First-principles data

the aqueous half-reaction [VO(OH)3] + H2O + H⁺ + e⁻ ⇌ [VO(OH)2(H2O)2] was studied in ωB97M-V/SMD//B3LYP-D4 with 12 explicit outer waters (remark: the method's mean absolute error on like measurements is 0.19 V), where its standard reduction potential vs SHE equals 0.92 V.